Calculations on W_Ti in TiAu2 [I4/mmm, No. 139] (1/9 substitution) with SevenNet-0 (machine-learned potential) yield a ΔE_sub of 2.59 eV. Calculations on Mn_Ni in Zr4NiGa [I422, No. 97] (1/4 substitution) with GGA-PBEsol yield a ΔE_sub of 0.96 eV. With DFT-LDA, we obtain for Sn_Ga (site 2 of 2) in ordered Ga0.375Al0.625P [Amm2, No. 38] (1/6 substitution) (remark: doubtful: it includes the strain energy of another functional's geometry) a ΔE_sub of 1.69 eV. Calculations on Ru_Ir in CoSb2-type IrN2 (1/12 substitution) with HSE (remark: doubtful: it includes the strain energy of another functional's geometry) yield a ΔE_sub of 0.31 eV.